Calculated properties

| Formula | System | Functional | Remark | Initial-state O 1s binding-energy shift (relative to its element's mean in the defect-free film) [eV] | Initial-state O 1s binding-energy shift (relative to the same atom without the defect) [eV] |
|---|---|---|---|---|---|
| InGaZnO₄ in the amorphous state | O atom (bonded to 2 In, 1 Ga and 1 Zn; 3.28 Å from the defect) at an O vacancy holding two H (charge +2; as one H on metal and a hydroxyl; the missing O was bonded to 2 Ga and 1 Zn; nearest metals Ga at 2.0 Å, Zn at 2.1 Å, Ga at 2.5 Å, Ga at 3.1 Å and In at 3.4 Å) | r²SCAN | not checked against measurements; a learned potential made the glass; without the cell's charged background, about 0.2 eV higher per unit of positive charge; with the core hole its sign may differ | 0.52 | 0.40 |